At the harmonic transition-state theory on r²SCAN+rVV10//rev-vdW-DF2 level, the reaction H2O* → OH* + H* on Ru(10-15) precovered with 13.3 O per nm² (1.35 nm² cell) (remark: the same calculation in rev-vdW-DF2 missed its lab check on clean surfaces' barriers; the layer rearranges into a higher form than its reference, and a lower one may exist; the barrier may be too high, as the path starts above the reactants' lowest state; the search may have missed a lower arrangement of the layer) shows a log10 of the rate constant of the forward reaction in s⁻¹ at 200 °C of -9.2, a log10 of the rate constant of the forward reaction in s⁻¹ at 300 °C of -5.4, a log10 of the rate constant of the forward reaction in s⁻¹ at 400 °C of -2.6 and a log10(k_rev/s⁻¹) at 300 °C, per site at unit coverages of 4.2. At the transition-state theory on ωB97M-V//r²SCAN+rVV10 level, the reaction O-H* + SiMe2(NMe2)2 → O-SiMe2(NMe2)* + HNMe2 (SiMe2(NMe2)2 = bis(dimethylamino)dimethylsilane) on methylated amorphous SiO2 (a model of SiOCH), with 2.8 Si-CH3 and 1.4 OH per nm² (1.45 nm² cell, gas at 10 Pa) (remark: r2SCAN+rVV10 missed its lab check on sticking probabilities; one patch of a glass that a learned potential made; the slab may have a lower form) shows an Arrhenius activation energy of the reaction from the adsorbed state at 250 °C of 0.56 eV, a log10 of the first-order rate constant for reaction of the adsorbed species, in s⁻¹, at 250 °C of 5.7, a common logarithm of the rate coefficient for the reverse process (per second) at 250 °C of -0.7 and a log10 of the probability of reaction per gas-surface collision at 250 °C of -4.8.